Ba3Ag2Zn (P4/mmm) / r²SCAN / Re εr at 633 nm wavelength 0.75 / absorptive part ε2 of the complex permittivity for 633 nm light 5.6
Pt6Cu2In (P42/mnm) / r²SCAN / Re εr at 633 nm wavelength -14 / absorptive part ε2 of the complex permittivity for 633 nm light 24
Sc3AuZn2 (P4/mmm) / r²SCAN / Re εr at 633 nm wavelength -0.10 / absorptive part ε2 of the complex permittivity for 633 nm light 14
Sr4Pd3Pt (Pmm2) / r²SCAN / Re εr at 633 nm wavelength -0.12 / absorptive part ε2 of the complex permittivity for 633 nm light 11
LuRe2 (P63/mmc) / r²SCAN / Re εr at 633 nm wavelength -4.3 / absorptive part ε2 of the complex permittivity for 633 nm light 32
Mg5Rh2 (P63/mmc) / r²SCAN / Re εr at 633 nm wavelength -7.6 / absorptive part ε2 of the complex permittivity for 633 nm light 17
Mg4Ag2Al (R-3m) / r²SCAN / Re εr at 633 nm wavelength -22 / absorptive part ε2 of the complex permittivity for 633 nm light 34
Y2Cu4Zn3Al (P-4m2) / r²SCAN / Re εr at 633 nm wavelength -13 / absorptive part ε2 of the complex permittivity for 633 nm light 7.7
YCu2Al (Fm-3m) / r²SCAN / Re εr at 633 nm wavelength -0.90 / absorptive part ε2 of the complex permittivity for 633 nm light 14
Sc4Ru2RhGa (R-3m) / r²SCAN / Re εr at 633 nm wavelength -2.3 / absorptive part ε2 of the complex permittivity for 633 nm light 13
Ba2Pt3AgSi4 (P-4m2) / r²SCAN / Re εr at 633 nm wavelength -8.0 / absorptive part ε2 of the complex permittivity for 633 nm light 12
YTi2Co3 (P4/mmm) / r²SCAN / Re εr at 633 nm wavelength 9.5 / absorptive part ε2 of the complex permittivity for 633 nm light 22
Zr4IrAl (I422) / r²SCAN / Re εr at 633 nm wavelength -4.8 / absorptive part ε2 of the complex permittivity for 633 nm light 18
MgHf2Al3 (P63/mmc) / r²SCAN / Re εr at 633 nm wavelength 3.9 / absorptive part ε2 of the complex permittivity for 633 nm light 28
Mg2Ti4CN (P-3m1) / r²SCAN / Re εr at 633 nm wavelength -0.59 / absorptive part ε2 of the complex permittivity for 633 nm light 15
BaRu4Si4 (P42/n) / r²SCAN / Re εr at 633 nm wavelength 9.0 / absorptive part ε2 of the complex permittivity for 633 nm light 17
Sc2MoB6 (P6/mmm) / r²SCAN / Re εr at 633 nm wavelength 1.4 / absorptive part ε2 of the complex permittivity for 633 nm light 20
Zr5Ir6Zn (Immm) / r²SCAN / Re εr at 633 nm wavelength 1.8 / absorptive part ε2 of the complex permittivity for 633 nm light 25
La3SbP2 (Immm) / r2SCAN+rVV10 / Re εr at 633 nm wavelength 8.3 / absorptive part ε2 of the complex permittivity for 633 nm light 8.7
Ca2Zn5Sn (Cmcm) / r²SCAN / Re εr at 633 nm wavelength -3.5 / absorptive part ε2 of the complex permittivity for 633 nm light 16
Y4MgAg5 (P4/mmm) / r²SCAN / Re εr at 633 nm wavelength -5.6 / absorptive part ε2 of the complex permittivity for 633 nm light 10
FeNiRuAl (F-43m) / r²SCAN / Re εr at 633 nm wavelength 8.7 / absorptive part ε2 of the complex permittivity for 633 nm light 27
Y2Au4ZnSi3 (P-4m2) / r²SCAN / Re εr at 633 nm wavelength 4.3 / absorptive part ε2 of the complex permittivity for 633 nm light 13
Mg4Ni3In8 (P-4m2) / r²SCAN / Re εr at 633 nm wavelength -19 / absorptive part ε2 of the complex permittivity for 633 nm light 16